PBE+D3 run on trigonal LaBiIn2O6 (P-3m1), -2.4% biaxial strain in the (0001) plane finished: calculated energy band gap = 1.29 eV
r²SCAN run on orthorhombic Ag3CuPd2Sn2 (Amm2), on the lattice of Ag3CuNi2Sn2 finished: calculated energy band gap = 0.00 eV
LAK run on hexagonal W3AlC2 (P63/mmc) finished: calculated energy band gap = 0.00 eV
HSE06+D3(BJ)-ATM run on eitelite Na2MgC2O6, at 2.5 GPa finished: calculated energy band gap = 6.51 eV